First-principles data

Calculations on Zn on Si's site near the interface of amorphous SiO2 on amorphous InGaZnO4 (model 2) (5.7 Å into the amorphous SiO2 from interface 2, at a site bonded to 4 O) with HISS (remark: one site in one model; shallow levels aren't counted) yield a stable charge state at the VBM of amorphous InGaZnO4 of 0.00 e and a thermodynamically stable charge state for EF at the a-InGaZnO4 CBM of -2 e.